{"compound": "Ce2Co3Ru", "space_group": "R-3m", "method": "r2SCAN meta-GGA", "net magnetic moment μ [Bohr magnetons per atom]": 0.0}
{"compound": "RbAg4In8", "space_group": "I4/mmm", "method": "r2SCAN meta-GGA", "net magnetic moment μ [Bohr magnetons per atom]": 0.0}
{"compound": "GaSiTe", "space_group": "P-3m1", "method": "r2SCAN meta-GGA", "net magnetic moment μ [Bohr magnetons per atom]": 0.0}
{"compound": "Zn3Ni2Mn4O12", "space_group": "C2/c", "method": "r²SCAN+U", "net magnetic moment μ [Bohr magnetons per atom]": 0.5}
{"compound": "neodymium monobismuthide", "space_group": "Fm-3m", "method": "r2SCAN meta-GGA", "remark": "4f moments left out", "net magnetic moment μ [Bohr magnetons per atom]": 0.0}
{"compound": "Fe65Si63", "space_group": "Pm-3m", "method": "r2SCAN meta-GGA", "remark": "the magnetic order is undecided", "net magnetic moment μ [Bohr magnetons per atom]": 0.0}
{"compound": "CaNiSi", "space_group": "P2_1/c", "method": "r2SCAN meta-GGA", "net magnetic moment μ [Bohr magnetons per atom]": 0.0}
{"compound": "ScTi9N9", "space_group": "P-1", "method": "r2SCAN meta-GGA", "net magnetic moment μ [Bohr magnetons per atom]": 0.0}
{"compound": "Th3BSe2", "space_group": "C2/m", "method": "r²SCAN+rVV10", "net magnetic moment μ [Bohr magnetons per atom]": 0.0}
{"compound": "Hg3BeTe4", "space_group": "I-42m", "method": "r2SCAN meta-GGA", "net magnetic moment μ [Bohr magnetons per atom]": 0.0}
{"compound": "chalcopyrite MgSiSb2", "method": "r2SCAN meta-GGA", "net magnetic moment μ [Bohr magnetons per atom]": 0.0}
{"compound": "Ag16Mg7InO32", "space_group": "I-4", "method": "r2SCAN meta-GGA", "net magnetic moment μ [Bohr magnetons per atom]": 0.0}